Calculated properties

Q: What does PBEsol give for Sn_{Ga} (next to 6 Mg and 3 Sc) in GaScMg in P31m, no. 157 (1/9 substitution)?
A: The electronic density of states near the Fermi level (within about 0.4 eV) is 0.566 states/eV per atom.

Q: What does r2SCAN give for C substituting for N in CaRhN in P4/mmm (1 in 8)?
A: The electronic density of states near the Fermi level (within about 0.4 eV) is 0.429 states/eV per atom.

Task: estimate the GFN1-xTB (tight binding) result for B substituting for S in TiS in P63/mmc (1 in 18).
Answer: electronic density of states near the Fermi level (within about 0.4 eV) 3.145 states/eV per atom

Q: What does r2SCAN+D3(BJ) give for v_{Se}⁰ (site 1 of 3) in PtTiSe₃Te in P3m1, no. 156 (simulation box of 24 atoms) (remark: doubtful: the average over energy may be far from the value at the Fermi level itself, and can even change the other way)?
A: The electronic density of states near the Fermi level (within about 0.4 eV) is 0.477 states/eV per atom.